Calculated properties

Task: estimate the MS-PBEl result for NaKIn2O2 (Cm) (remark: doubtful: it includes the strain energy of another functional's geometry).
Answer: ΔHf -1.00 eV/atom

Q: What does HSE12s give for orthorhombic La4PTe3 (Cmmm, No. 65)?
A: The electronic density of states near the Fermi level (within about 0.2 eV) is 0.430 states/eV per atom.

Task: estimate the HSE06+D3 result for Ga3AlTeSe3 (P3m1) (at 2 GPa).
Answer: dilatation ΔV/V -6.957 %

Q: What does BEEF-vdW give for hexagonal Co5Ca (P6/mmm, No. 191)?
A: The ΔHf is 0.09 eV/atom.

Task: estimate the DFT-HSE06 result for orthorhombic Ga6PtNi3La (Amm2, No. 38).
Answer: electronic density of states near the Fermi level (within about 0.4 eV) 0.320 states/eV per atom

Task: estimate the DFT-PBEsol result for MnPtGe (P63/mmc) (remark: doubtful).
Answer: magneto-crystalline anisotropy energy per atom (positive values indicate an easy axis) 0.454 meV/atom and magnetocrystalline anisotropy energy density (positive for an easy axis) 5.035 MJ/m³

Task: estimate the DFT-PBEsol result for CoCu2Ti4 (R-3m).
Answer: density 6.218 g cm⁻³, ⟨dNN⟩ 2.576 angstrom, lattice constant a 2.864 angstrom, lattice constant c 42.58 angstrom and average distance from the Ti site to its 12 nearest neighbors 2.749 angstrom

Task: estimate the DD-r2SCANH result for rhombohedral BiCsSSe (R3m, No. 160).
Answer: calculated minimum direct energy gap 2.494 eV

Q: What does DFT (LDA) give for orthorhombic NbY3O7 (Pnma, No. 62) (remark: doubtful: it includes the strain energy of another functional's geometry)?
A: The ΔHf is -3.77 eV/atom.

Q: What does r2SCAN+D3(BJ) give for trigonal Ga5In3Se5S3 (P3m1, No. 156) (ε_biax = +0.75% in the (0001) plane)?
A: The strain component in the direction normal to (0001) is -0.519 %.

Task: estimate the v2-sregTM result for ScPd6Sb (P4/mmm) (-1.2% biaxial strain in the (100) plane).
Answer: electronic density of states near the Fermi level (within about 0.2 eV) 0.339 states/eV per atom

Task: estimate the TM result for trigonal Al2Cu3Rh2Nb (P3m1, No. 156).
Answer: electronic density of states near the Fermi level (within about 0.2 eV) 0.498 states/eV per atom